We ran r2SCAN, quasi-harmonic to first order on As<sub>2</sub>Ba<sub>3</sub>O<sub>8</sub> in R-3m, #166 and found that its r2SCAN-calculated mean Grüneisen constant at 300 K is 1.73 and its isochoric temperature derivative of pressure at 300 K from r2SCAN is 3.53 MPa/K.